Computed values

PBEsol run on PtAgBi2O6 (space group R3), neutral O vacancy (3-fold site), 30-atom cell finished: largest shift of a host atom = 0.773 Å
rVV10 run on VW3S5Se3 (space group P3m1, no. 156), neutral interstitial vanadium, 36-atom host supercell (remark: doubtful: a label or description may not fit the structure that was computed) finished: largest shift of a host atom = 0.990 Å
rVV10 run on digallium tetraiodide (space group C2/m, no. 12), neutral point defect Cu_i, 24-atom host supercell finished: largest shift of a host atom = 1.020 Å
r2SCAN run on Pt3Fe (space group P6_3/mmc, no. 194), neutral point defect H_i, 24-atom host supercell finished: largest shift of a host atom = 0.097 Å
r2SCAN run on Sr2Zn3Ga4Si (space group P-4m2), neutral Si interstitial, 30-atom cell finished: largest shift of a host atom = 1.062 Å
r2SCAN run on ordered Ga0.5Al0.5Bi (space group R3m, no. 160), neutral point defect H_i, 28-atom host supercell finished: largest shift of a host atom = 0.529 Å
r2SCAN run on La6TaO12 (space group R-3), neutral O vacancy (next to 1 Ta), 38-atom cell finished: largest shift of a host atom = 0.290 Å
r2SCAN run on ordered Hf0.6Zr0.4C (space group I4/mmm, no. 139), neutral point defect H_i, 50-atom host supercell finished: largest shift of a host atom = 0.093 Å